According to LAK on r²SCAN geometries, a Ga atom (bonded to 4 O; 3.82 Å from the defect) at an O vacancy with one H 4.0 Å away (charge +1; as H on metal; the missing O was bonded to 3 Ga; the metals nearest to the vacant site are Ga at 1.7 Å, Ga at 2.1 Å, Ga at 2.4 Å, Ga at 3.0 Å and Ga at 3.4 Å) in Ga-Zn-O in the amorphous phase (Ga:Zn at. ratio 5:1) (remark: such values missed their lab check; a learned potential made the glass; includes a lasting rearrangement of the glass) has a quadrupole interaction constant C_Q of the ⁷¹Ga nucleus of -16.7 MHz.
According to HSE06-D3(BJ)//r²SCAN+rVV10, the reaction Zr* + 4 F* + 4 SiH4(g) → Zr vacancy + ZrH4(g) + 4 SiH3F(g) at a top Zr atom (originally bonded to 6 F; already out on the surface, 6.4 Å from its lattice site) on F-terminated m-ZrO2(-111) (18.0 F nm⁻²) (rebuilt surface, 1.33 nm² simulation cell) (remark: r2SCAN+rVV10 missed its lab check on which materials etch; the surface has many rebuilt forms, and lower ones may exist; the surface is metastable, as it has a lower form) has an overall reaction energy per atom removed of 7.40 eV.
At the r2SCAN meta-GGA level, a pair made of a Si-on-Hf antisite defect and an Y substitutional on Hf (Si_Hf–Y_Hf) in zircon-type HfSiO4 (charge -1, Cs symmetry, local vibrational mode: the only one, mostly of atoms other than the defect's Si, in a phonon gap) shows a normalized kinetic energy distribution (KED) weight in the mode for a neighboring O atom 1.73 Å away from the defect's Si of 0.61, a fraction of the mode's kinetic energy on one Si atom 2.59 Å from the defect Si atom of 0.10, a fraction of the mode's kinetic energy localized on the defect's Si atom of 0.07 and a normalized kinetic energy distribution (KED) weight in the mode for a neighboring O atom 1.98 Å away from the defect's Si of 0.06.
At the r²SCAN+rVV10 level, a free-standing (101) slab of polar orthorhombic (Pca21) ZrO2 with 8 cation layers (c as polar axis, positive polar surface functionalized with NH2⁻ and negative one with H⁺, areal density 1 per 37 Å² each) (remark: not checked against measurements; the bare film is only metastable; sensitive to the arrangement of H) shows a Δ(E_vac − E_VBM) relative to the bare film (bulk VBM, mean of the two faces) of -0.53 eV.
At the ωB97M-V//ωB97X-D3(BJ) level, the gas-phase silylation MgCp2 + SiH4 → Mg(SiH3)Cp + CpH (remark: not checked against measurements) shows an enthalpy change from reactants to products at 298 K of 126.2 kJ/mol, a Gibbs free energy of reaction at 100 °C and 1 bar of 107.1 kJ/mol, a Gibbs free energy of reaction at 200 °C and 1 bar of 102.1 kJ/mol, a Gibbs free energy of reaction at 300 °C and 1 bar of 97.2 kJ/mol and a Gibbs free energy of reaction at 400 °C and 1 bar of 92.4 kJ/mol.
According to r²SCAN+rVV10, polar orthorhombic (Pca21) HfO2 with Er on 6.25% of the cation sites and compensating vacancies on 1.56% of the O sites ((001) film at -2% biaxial strain, one quasi-random Hf30Er2O63 cell, lowest unconstrained path found for polarization reversal in 32 formula units) (remark: not checked against measurements; the path passes a structure below both polar states) has a ferroelectric switching energy barrier of 30.0 meV per formula unit.
According to rev-vdW-DF2, cyclo[CCH2CH2CHCHCH2CH2CH] coadsorbed with 15.0 preadsorbed O atoms per nm² on Rh(211) (slab cell with a surface area of 1.07 nm²) (remark: the surface itself rearranges; the search may have missed a lower arrangement of the layer) has a net atoms-in-molecules (AIM) charge of the adsorbate of 0.27 e, a ΔΦ (after minus before adsorption) of -1.21 eV and an ω_max of the adsorbate (harmonic) of 3064 1/cm.
At the HSE06 hybrid DFT level, an interfacial N dangling bond backed by three Ga, with F added, in Si3N4 on the polar faces of Al0.25Ga0.75N (1.0 Å into the Al0.25Ga0.75N from its (000-1) nitrogen-face interface with Si3N4 (interface 2)) (remark: one site in one model; the site was built around H, so may be tight; a lower structure may be missing; the passivant doesn't stay bonded at the defect; the defect moves or rebonds away from this site; its depth differs with its charge; not checked against measurements) shows a binding energy of F relative to a free F atom (positive if bound), charge state -1 before and after binding of 2.38 eV, an energy cost of removing the bound F as a free atom with E_F at mid-gap of Al0.25Ga0.75N of 2.38 eV and a fluorine binding energy referenced to the isolated atom in the n-type limit (Fermi energy at the CBM of Al0.25Ga0.75N, positive if favorable) of 4.05 eV.
According to binary-encounter-Bethe (BEB) theory on Hartree-Fock orbitals with an ωB97M-V threshold, gaseous H2NO (name: aminoxyl radical) (remark: this method missed its lab check) has a maximum total electron-impact ionization cross section of 3.92 Å².
At the r²SCAN ΔSCF on r²SCAN+rVV10 geometries level, an O atom (in C4H13N2OTi; bonded to H and Ti; donating an H bond to O) of the adsorbed product of the step O-Ti(NMe2)3* + H2O → O-Ti(NMe2)2(OH)* + HNMe2 (earlier: Ti(NMe2)4 binds at O-H and loses NMe2 as HNMe2) on am-InGaZnO4 with a surface OH concentration of 6.9 per nm² (adsorbed at a surface density of 0.86 × 10¹⁴ per cm²) (remark: not checked against measurements; one small patch, and a learned potential made the glass; the surface is metastable, as it has a lower form; the product may have lower forms) shows an oxygen 1s core-electron binding energy shift (ΔCEBE) from O bonded to 2 H in gaseous H2O of -4.45 eV, an initial-state contribution to the O 1s core-level shift relative to O bonded to 2 H in gas-phase H2O of -0.85 eV and an O 1s final-state shift (screening part only) vs. O bonded to 2 H in H2O(g) of -3.60 eV.
According to RPBE//r²SCAN+rVV10, the etch step (*Ge)2(*GeI)GeI + Cl2(g) → (*Ge)2GeICl + *GeICl (Cl2 breaking the Ge-Ge dimer bond) on Ge(100)-(2×1), with one I on each dimer atom (1.28 nm² cell) (remark: not checked against measurements) has an adsorption energy of the reactant in the initial state, negative when bound of 0.08 eV, an energy of reaction, separated reactants to product of 0.88 eV and a lowest reaction energy found among the sites, separated reactants to product of 0.49 eV.
According to DFT (PBEsol), antipolar orthorhombic (Pbca) Hf0.5Zr0.5O2 with S on 1.56% of the anion sites (unstressed, disorder represented by a single Hf16Zr16O63S quasirandom cell) (remark: not checked against measurements) has a min(a_pc, b_pc, c_pc) of 5.025 Å, an intermediate edge length of the pseudocubic cell of 5.067 Å and a longest pseudocubic axis of 5.251 Å.
At the r²SCAN+rVV10 level, a surface Ta atom (bonded to 5 O, and to O of the adsorbate; 3.7 Å below the adsorbate-free surface's top heavy atom) beside intact adsorbed acetic acid on amorphous Ta2O5 with 4.7 OH per nm² (coverage 0.79 per nm²) (remark: one small patch, and a learned potential made the glass; the surface is metastable, as it has a lower form; at best metastable, as a reacted form is lower) shows a min. Ta-O bond distance of 1.87 Å, a maximum bond distance r_max(Ta–O) of 2.02 Å and a Ta–O(ads) bond length of 2.27 Å.
At the r2SCAN meta-GGA level, Mn diffusion along the coincidence interface of Cu(111) with C-terminated 3C-SiC(-1-1-1) (coincidence-site match of 13:9 surface cells, θ = 13.9°, SiC strain -1.4%, -1.4%) (remark: this method missed its lab check; an idealized interface) shows a Mn_Cu–V_Cu pair migration barrier along [-101] of 0.81 eV and a Mn_Cu–V_Cu pair migration barrier along [1-21] of 0.81 eV.
According to HSE06 at r²SCAN's lattice, a pair made of a N substitutional on P and a H interstitial defect (N_P–H_i) in cubic GaP (charge 0, C3v symmetry, local vibrational mode: the 3rd highest of 4, 2-fold degenerate) has a harmonic frequency calculated in the 64-atom host supercell with one k-point of 486 1/cm.
At the r²SCAN+rVV10 level, a 2-atom Co cluster on β-Si3N4(10-10) with 4.5 NH2 and 4.5 NH per nm² (lowest form found, unreacted with the surface) (remark: this method missed its lab check; may include a change of the surface itself) shows a cluster binding energy per atom vs. separated adatoms on the surface (positive = bound) of 0.71 eV, a reaction energy for cluster(N) → cluster(N−1) + isolated adatom, all adsorbed of 1.41 eV and a per-atom atomisation energy of the adsorbed cluster into gas-phase atoms, leaving the clean slab of 2.08 eV.
According to optB88-vdW//rev-vdW-DF2, SiH3F* → SiH2F* + H* on the Ni/Si-terminated NiSi(010) surface (lattice parameters b < a < c) (remark: the same calculation in rev-vdW-DF2 missed its lab check; the barrier may be too low, as DFT didn't follow the whole path) has an E_TS − E_IS, with the adsorbed reactant as initial state of 0.14 eV and an apparent activation barrier, referenced to the gas-phase reactant of -0.64 eV.
According to LAK on r²SCAN geometries, an In atom (bonded to 5 O; to 6 O without the defect; 2.33 Å from the defect) at an O vacancy (charge 0; the missing O was bonded to 1 In and 2 Ga; nearest metals Ga at 1.6 Å, Ga at 1.6 Å, In at 2.3 Å, Ga at 3.5 Å and Ga at 3.8 Å) in amorphous In-Ga-Zn-O (In:Ga:Zn = 2:3:1) (remark: such values missed their lab check, which had only other elements; a learned potential made the glass; the sign means little, as η is near 1) has a C_Q(¹¹⁵In) of 144 MHz.
At the r²SCAN with half a core hole level, an O atom (of a hydroxyl; neighbours In at 2.10 Å (which has 6 O), In at 2.27 Å (6 O), In at 2.48 Å (7 O); H at 0.973 Å; 0.97 Å from the defect) at interstitial H (charge +1; as a hydroxyl; nearest metals In at 2.4 Å, In at 2.4 Å, In at 2.5 Å, In at 2.7 Å and In at 3.5 Å) in In2O3 in the amorphous state (remark: such values missed their lab check; a learned potential made the glass; the structure isn't a minimum in HSE06) shows an O K-edge NEXAFS onset shift referenced to the same atom without the defect of 2.26 eV and an O K-edge absorption centroid shift relative to the same atom without the defect of 1.41 eV.
At the r2SCAN meta-GGA level, an O atom (bonded to 1 In and 2 Ga; 2.50 Å from the defect) at interstitial H (charge -1; as H on metal; nearest metals Ga at 1.6 Å, Ga at 2.2 Å, Ga at 2.6 Å, In at 2.8 Å and Ga at 3.1 Å) in amorphous In-Ga oxide (In:Ga = 1:2) (remark: such values missed their lab check; a learned potential made the glass; usually not the lowest form at this charge) shows a C_Q (e²qQ/h) of ¹⁷O of 6.33 MHz and an asymmetry parameter η of the electric field gradient tensor of 0.24.
At the r²SCAN+rVV10 level, a cluster of 5 aluminum atoms on an octahedrally coordinated (1T) SnS2 monolayer (not reacted with the substrate) (remark: this method missed its lab check; a larger cell may hold a lower, longer shape; rests on an intact structure that is metastable against reacting with the surface) shows a heaped or upright minus flat-lying energy difference of -0.21 eV.
According to binary-encounter-Bethe (BEB) theory on G0W0 levels//ωB97X-D3(BJ), gaseous Ni(CO)3(thf) (name: tricarbonyl(tetrahydrofuran)nickel) (remark: not checked against measurements) has a Maxwell-averaged electron ionisation rate coefficient ⟨σv⟩ at T_e = 2 eV of 8.1e-16 m³/s, a Maxwell-averaged electron ionisation rate coefficient ⟨σv⟩ at T_e = 3 eV of 5.1e-15 m³/s, a Maxwell-averaged electron ionisation rate coefficient ⟨σv⟩ at T_e = 5 eV of 3e-14 m³/s and a Maxwell-averaged electron ionisation rate coefficient ⟨σv⟩ at T_e = 10 eV of 1.6e-13 m³/s.
At the LC-ωPBE-D3(BJ)/SMD//B3LYP-D4 level, the aqueous cleavage of the Ge-Ge bond of GeH3-GeH3 (a cluster model of germanium) by water (helped by NH3) (3 further explicit waters, etchant at 1 mol/L, direct path with no adduct) (remark: this method missed its lab check) shows a ΔG_RC relative to isolated reactants (T = 25 °C) of 24.2 kJ/mol, a free energy of the first transition state (Ge–O bond formation, Ge–Ge bond breaking and hydrogen transfer) with respect to the isolated reactants at 25 °C of 134.9 kJ/mol, a free energy at 25 °C of the bond-cleaved intermediate with a new group on the centre, relative to the isolated reactants of 125.1 kJ/mol, a G_rel of the 2nd TS (H transfer, 25 °C, reference: reactants at infinite separation) of 140.5 kJ/mol and a Gibbs free energy of the product complex relative to the separated reactants at 25 °C of 40.6 kJ/mol.
At the HSE06 hybrid DFT level, Y on Hf's site next to interstitial H in monoclinic HfO2 in P21/c (in its lowest form at each charge) (remark: not checked against measurements) shows an ε(+/0) − E_v of 0.29 eV, a d(E_T − E_V)/dp, +1/0 level of -2 meV/GPa and a pressure dependence of the (+1/0) level depth below E_C, d(E_C − E_T)/dP of 3 meV/GPa.